DFT results

compound & symmetry & functional & result \\
\hline
Ti3Ir2Ga & P4/mmm & r2SCAN & density of states at the Fermi energy including spin-orbit interaction 0.62 per eV per atom \\
Ra3MnN3 & P63/m & r2SCAN+rVV10 & density of states at the Fermi energy including spin-orbit interaction 0.27 per eV per atom \\
NiHf$_{2}$S$_{4}$ & No. 227 & r2SCAN & density of states at the Fermi energy including spin-orbit interaction 0.20 per eV per atom; E$_{coh}$ (SOC) 5.52 eV atom⁻¹ \\
Zr$_{3}$PtS & No. 63 & r2SCAN & density of states at the Fermi energy including spin-orbit interaction 0.72 per eV per atom; E$_{coh}$ (SOC) 6.21 eV atom⁻¹ \\
Ba2YMnTe5 & Cmc21 & r2SCAN+rVV10 & density of states at the Fermi energy including spin-orbit interaction 0.30 per eV per atom \\
Ca$_{2}$Pt$_{2}$Si$_{3}$ & No. 63 & r2SCAN & density of states at the Fermi energy including spin-orbit interaction 0.26 per eV per atom; E$_{coh}$ (SOC) 4.90 eV atom⁻¹ \\
Hf$_{3}$Pd$_{12}$Bi & No. 123 & r2SCAN & density of states at the Fermi energy including spin-orbit interaction 0.28 per eV per atom \\
AgSn$_{3}$Se$_{4}$ & No. 139 & r2SCAN+rVV10 & density of states at the Fermi energy including spin-orbit interaction 0.35 per eV per atom \\
Ti$_{4}$TaPd$_{3}$ & No. 47 & r2SCAN & density of states at the Fermi energy including spin-orbit interaction 0.92 per eV per atom \\
Mg$_{2}$Pd$_{5}$Au$_{5}$ & No. 12 & r2SCAN & density of states at the Fermi energy including spin-orbit interaction 0.30 per eV per atom \\
LaRh$_{2}$Ir & No. 166 & r2SCAN & density of states at the Fermi energy including spin-orbit interaction 0.88 per eV per atom; E$_{coh}$ (SOC) 5.72 eV atom⁻¹ \\
Sr$_{12}$MgAu$_{5}$ & No. 71 & r2SCAN & density of states at the Fermi energy including spin-orbit interaction 0.87 per eV per atom \\